Simulation summary

At the r2SCAN+rVV10 level, Mn_i in trigonal Te shows a net atomic charge of Mn from Bader analysis, defect charge state +2 of 0.94 e and a net atomic charge of Mn from Bader analysis, defect charge state +1 of 0.85 e. According to r2SCAN+rVV10, Mn_i in zinc-blende AlSb (remark: the guest may have taken a host atom's site) has a net atomic charge of Mn from Bader analysis, defect charge state -1 of 0.27 e. At the r2SCAN+rVV10 level, Mn_i in As2Se3 in C2/m, no. 12 shows a net atomic charge of Mn from Bader analysis, defect charge state +2 of 1.16 e and a net atomic charge of Mn from Bader analysis, defect charge state -1 of 1.00 e.